1. Ba3AsPO2Se6 [P3m1]: B3LYP (remark: doubtful: the cell and its end members may not have kept one structure) alloy formation enthalpy from the P3̄m1 parent compounds Ba₃P₂O₂Se₆ and Ba₃As₂O₂Se₆ 1.687 meV/atom